* Sc2Ni2Pd2ZnCd (P-4m2): r²SCAN near-Fermi-level density of states (DOS, window half-width ≈ 0.4 eV) 0.595 states/eV per atom
* V3Mo5N8 (P2/m): HSE03 near-Fermi-level density of states (DOS, window half-width ≈ 0.4 eV) 0.314 states/eV per atom
* SrAg2BiF8 (P-1), neutral Ag interstitial, 36-atom cell: r²SCAN (remark: doubtful: the average over energy may be far from the value at the Fermi level itself, and can even change the other way) near-Fermi-level density of states (DOS, window half-width ≈ 0.4 eV) 0.534 states/eV per atom
* Sc2Ru4GaAl (P4/mmm): HSE near-Fermi-level density of states (DOS, window half-width ≈ 0.4 eV) 0.718 states/eV per atom
* MgY6Ru5 (C2/m), Pd atom occupying a Ru lattice site (site 3 of 3), on 1 of 10 sublattice sites: GGA-PBEsol near-Fermi-level density of states (DOS, window half-width ≈ 0.4 eV) 0.559 states/eV per atom
* PtPd2In (P4/mmm), Au atom occupying a Pd lattice site, 25% Au doping: GGA-PBEsol near-Fermi-level density of states (DOS, window half-width ≈ 0.4 eV) 0.553 states/eV per atom
* Ni2CuIn (I-4m2): HSE near-Fermi-level density of states (DOS, window half-width ≈ 0.4 eV) 0.383 states/eV per atom
* Ti5TaIr2 (P-4m2), neutral Ti-on-Ta antisite, 32-atom cell: MS-PBEl near-Fermi-level density of states (DOS, window half-width ≈ 0.4 eV) 1.158 states/eV per atom
* LaAg5Zn7 (C2), neutral Ag vacancy (site 1 of 3), 26-atom supercell: r²SCAN near-Fermi-level density of states (DOS, window half-width ≈ 0.4 eV) 0.355 states/eV per atom
* Nb6Mo5Ge (C2/m), Ta atom occupying a Mo lattice site (site 3 of 3), on 1 of 10 sublattice sites: HISS near-Fermi-level density of states (DOS, window half-width ≈ 0.4 eV) 0.493 states/eV per atom
* V7Ni (Im-3m): HSE near-Fermi-level density of states (DOS, window half-width ≈ 0.4 eV) 0.930 states/eV per atom
* CrB-type NbB, P atom occupying a B lattice site, on 1 of 14 sublattice sites: HSE near-Fermi-level density of states (DOS, window half-width ≈ 0.4 eV) 0.233 states/eV per atom
* Ir4Rh (R-3m): SOGGA near-Fermi-level density of states (DOS, window half-width ≈ 0.4 eV) 1.037 states/eV per atom
* Zr7TaC4 (P3m1): HSEsol near-Fermi-level density of states (DOS, window half-width ≈ 0.4 eV) 0.575 states/eV per atom, ΔH_mix relative to Zr2C (P-3m1) and Ta2C (P-3m1) 28.27 meV atom⁻¹
* BaSr2Cu (R3m): mBEEF near-Fermi-level density of states (DOS, window half-width ≈ 0.4 eV) 1.012 states/eV per atom
* HfTa4C2N2 (C2/m): SG4 near-Fermi-level density of states (DOS, window half-width ≈ 0.4 eV) 0.390 states/eV per atom, ΔH_mix relative to HfTa4N4 (I4/m) and HfTa4C4 (I4/m) -2.880 meV atom⁻¹